Compound; Space group; Method; Result
TaRh; P4/mmm; DFT (PBEsol); "elastic constant C13 194.2 GPa; elastic constant C33 428.8 GPa; elastic constant C44 123.5 GPa; Poisson's ratio (Hill average) 0.338; longitudinal speed of sound in a polycrystal 5.041 km/s; transverse speed of sound in a polycrystal 2.494 km/s"
Li2MgCdAs2; P-4m2; DFT (PBEsol); "elastic constant C13 29.23 GPa; elastic constant C33 92.08 GPa; elastic constant C44 36.30 GPa; Poisson's ratio (Hill average) 0.222; longitudinal speed of sound in a polycrystal 4.804 km/s; transverse speed of sound in a polycrystal 2.872 km/s"
Ta2CrIr; P4/mmm; DFT (PBEsol); "elastic constant C13 234.8 GPa; elastic constant C33 381.6 GPa; elastic constant C44 86.08 GPa; Poisson's ratio (Hill average) 0.384; longitudinal speed of sound in a polycrystal 4.600 km/s; transverse speed of sound in a polycrystal 1.998 km/s"
ordered In0.25Al0.75Te; P63mc; rVV10; "elastic constant C13 10.99 GPa; elastic constant C33 34.17 GPa; elastic constant C44 8.61 GPa; Poisson's ratio (Hill average) 0.263"
BeCdGe2As4; I-4; DFT (PBEsol); "elastic constant C13 49.45 GPa; elastic constant C33 103.7 GPa; elastic constant C44 49.43 GPa; Poisson's ratio (Hill average) 0.260; longitudinal speed of sound in a polycrystal 4.725 km/s; transverse speed of sound in a polycrystal 2.691 km/s"
ScIn3Ga2N6; P3m1; DFT (PBEsol); "elastic constant C13 97.78 GPa; elastic constant C33 265.7 GPa; elastic constant C44 48.25 GPa; Poisson's ratio (Hill average) 0.324; longitudinal speed of sound in a polycrystal 6.124 km/s; transverse speed of sound in a polycrystal 3.126 km/s"
WRu3Co2; P-6m2; DFT (PBEsol); "elastic constant C13 178.5 GPa; elastic constant C33 547.0 GPa; elastic constant C44 127.9 GPa; largest spin moment on one atom 1.072 μB; Poisson's ratio (Hill average) 0.297; longitudinal speed of sound in a polycrystal 6.070 km/s"
SrAgO2; P4/mmm; DFT (PBEsol); "elastic constant C13 29.55 GPa; elastic constant C33 137.4 GPa; elastic constant C44 27.51 GPa; Poisson's ratio (Hill average) 0.290; longitudinal speed of sound in a polycrystal 5.188 km/s; transverse speed of sound in a polycrystal 2.820 km/s"
LaIrCuZn; R3m; DFT (r2SCAN); "elastic constant C13 63.18 GPa; elastic constant C33 126.7 GPa; elastic constant C44 22.73 GPa; Poisson's ratio (Hill average) 0.347; longitudinal speed of sound in a polycrystal 3.711 km/s; transverse speed of sound in a polycrystal 1.797 km/s"
LiCd2GaO4; I-42m; DFT (PBEsol); "elastic constant C13 85.06 GPa; elastic constant C33 120.2 GPa; elastic constant C44 41.58 GPa; Poisson's ratio (Hill average) 0.368; longitudinal speed of sound in a polycrystal 4.662 km/s; transverse speed of sound in a polycrystal 2.130 km/s"
LaYGa2; P4/mmm; hybrid DFT (HSE06); "elastic constant C13 46.08 GPa; elastic constant C33 96.17 GPa; elastic constant C44 51.41 GPa; Poisson's ratio (Hill average) 0.255; longitudinal speed of sound in a polycrystal 4.214 km/s; transverse speed of sound in a polycrystal 2.416 km/s"
In2Al5Sb7; R3m; DFT (PBEsol); "elastic constant C13 27.74 GPa; elastic constant C33 96.22 GPa; elastic constant C44 23.21 GPa; Poisson's ratio (Hill average) 0.277; Vickers hardness (empirical estimate) 3.974 GPa; longitudinal speed of sound in a polycrystal 4.258 km/s"
Ba4SbTe2I; I4/mmm; DFT (PBEsol); "elastic constant C13 7.75 GPa; elastic constant C33 63.05 GPa; elastic constant C44 9.39 GPa; Poisson's ratio (Hill average) 0.266; longitudinal speed of sound in a polycrystal 3.104 km/s; transverse speed of sound in a polycrystal 1.753 km/s"
PbNbNO2; I4cm; DFT (PBEsol); "elastic constant C13 91.59 GPa; elastic constant C33 116.7 GPa; elastic constant C44 64.19 GPa; Poisson's ratio (Hill average) 0.272; longitudinal speed of sound in a polycrystal 4.954 km/s; transverse speed of sound in a polycrystal 2.774 km/s"
Ca2CdTe3; P-3m1; DFT-LDA; "elastic constant C13 35.95 GPa; elastic constant C33 76.05 GPa; elastic constant C44 30.35 GPa; Poisson's ratio (Hill average) 0.280; longitudinal speed of sound in a polycrystal 3.929 km/s; transverse speed of sound in a polycrystal 2.172 km/s"
MgInBr2Cl; P4/mmm; DFT-LDA; "elastic constant C13 21.93 GPa; elastic constant C33 81.00 GPa; elastic constant C44 17.65 GPa; Poisson's ratio (Hill average) 0.279; longitudinal speed of sound in a polycrystal 3.853 km/s; transverse speed of sound in a polycrystal 2.134 km/s"
Sc4YN5; I4/m; DFT (r2SCAN); "elastic constant C13 102.9 GPa; elastic constant C33 386.8 GPa; elastic constant C44 161.2 GPa; Poisson's ratio (Hill average) 0.193; longitudinal speed of sound in a polycrystal 9.342 km/s; transverse speed of sound in a polycrystal 5.761 km/s"
MgPt2Al; I4/mmm; hybrid DFT (HSE06); "elastic constant C13 133.0 GPa; elastic constant C33 236.6 GPa; elastic constant C44 90.27 GPa; Poisson's ratio (Hill average) 0.308; longitudinal speed of sound in a polycrystal 4.685 km/s; transverse speed of sound in a polycrystal 2.467 km/s"
Na2MgZnAs2; P-4m2; DFT (PBEsol); "elastic constant C13 22.52 GPa; elastic constant C33 87.70 GPa; elastic constant C44 12.02 GPa; Poisson's ratio (Hill average) 0.307; longitudinal speed of sound in a polycrystal 4.368 km/s; transverse speed of sound in a polycrystal 2.303 km/s"
NbRh2Cu; P4/mmm; hybrid DFT (HSE06); "elastic constant C13 201.0 GPa; elastic constant C33 360.0 GPa; elastic constant C44 131.0 GPa; Poisson's ratio (Hill average) 0.303; longitudinal speed of sound in a polycrystal 5.986 km/s; transverse speed of sound in a polycrystal 3.183 km/s"
BAl2P2As; I-4m2; DFT (PBEsol); "elastic constant C13 68.26 GPa; elastic constant C33 183.6 GPa; elastic constant C44 60.33 GPa; Poisson's ratio (Hill average) 0.268; Vickers hardness (empirical estimate) 8.091 GPa; longitudinal speed of sound in a polycrystal 7.373 km/s"
LiRhSe2; R3m; DFT (PBEsol); "elastic constant C13 33.23 GPa; elastic constant C33 92.40 GPa; elastic constant C44 1.64 GPa; Poisson's ratio (Hill average) 0.397"
WNi2; P6/mmm; DFT (PBEsol); "elastic constant C13 139.4 GPa; elastic constant C33 583.1 GPa; elastic constant C44 72.38 GPa; Poisson's ratio (Hill average) 0.325; longitudinal speed of sound in a polycrystal 5.544 km/s; transverse speed of sound in a polycrystal 2.823 km/s"
Ba2Sr2P2O; I4/mmm; hybrid DFT (HSE06); "elastic constant C13 24.21 GPa; elastic constant C33 91.75 GPa; elastic constant C44 24.66 GPa; Poisson's ratio (Hill average) 0.236; longitudinal speed of sound in a polycrystal 4.574 km/s; transverse speed of sound in a polycrystal 2.688 km/s"
SrNi3; R-3m; DFT (r2SCAN); "elastic constant C13 20.38 GPa; elastic constant C33 137.0 GPa; elastic constant C44 13.34 GPa; Poisson's ratio (Hill average) 0.304"
Al3P2As; I-4m2; DFT (PBEsol); "elastic constant C13 62.24 GPa; elastic constant C33 120.3 GPa; elastic constant C44 56.56 GPa; Poisson's ratio (Hill average) 0.274; Vickers hardness (empirical estimate) 6.576 GPa; longitudinal speed of sound in a polycrystal 7.024 km/s"
RuAuZn2; P4/mmm; DFT (PBEsol); "elastic constant C13 156.7 GPa; elastic constant C33 212.5 GPa; elastic constant C44 105.5 GPa; Drude plasma energy (mean over directions) 5.035 eV; Drude plasma energy (in the basal plane) 5.495 eV; Drude plasma energy (along c) 3.959 eV"
In2Al3PAs4; I-4m2; DFT (PBEsol); "elastic constant C13 52.53 GPa; elastic constant C33 95.32 GPa; elastic constant C44 44.32 GPa; Poisson's ratio (Hill average) 0.284; Vickers hardness (empirical estimate) 5.179 GPa; longitudinal speed of sound in a polycrystal 5.090 km/s"
ordered AlP0.5As0.5; R3m; DFT (PBEsol); "elastic constant C13 42.13 GPa; elastic constant C33 153.5 GPa; elastic constant C44 37.61 GPa; Poisson's ratio (Hill average) 0.272; Vickers hardness (empirical estimate) 6.449 GPa; longitudinal speed of sound in a polycrystal 6.662 km/s"
ScAuO2; R-3m; DFT (r2SCAN); "elastic constant C13 113.2 GPa; elastic constant C33 384.9 GPa; elastic constant C44 17.49 GPa; Poisson's ratio (Hill average) 0.367"
ordered MgS0.2Se0.8; R3m; DFT (PBEsol); "elastic constant C13 33.73 GPa; elastic constant C33 80.89 GPa; elastic constant C44 13.23 GPa; Poisson's ratio (Hill average) 0.357; longitudinal speed of sound in a polycrystal 4.774 km/s; transverse speed of sound in a polycrystal 2.249 km/s"
AcScSeO6; P312; DFT (PBEsol); "elastic constant C13 87.22 GPa; elastic constant C33 168.8 GPa; elastic constant C44 58.09 GPa; Poisson's ratio (Hill average) 0.324; longitudinal speed of sound in a polycrystal 5.820 km/s; transverse speed of sound in a polycrystal 2.969 km/s"